diffusive transport of cobalt along the Rh(111)/TiN(111) coincidence interface (TiN terminated by Ti), matched at 16:13 surface cells, rotated by 13.9°, TiN strained by -0.4% and -0.4%
functional: DFT (PBEsol)
remark: the same calculation in r2SCAN missed its lab check; an idealized interface
vacancy-mediated migration barrier of substitutional Co on Rh sites along [$\bar{1}$01], as an Co–vacancy pair: 1.98 eV
vacancy-mediated migration barrier of substitutional Co on Rh sites along [1$\bar{2}$1], as an Co–vacancy pair: 1.98 eV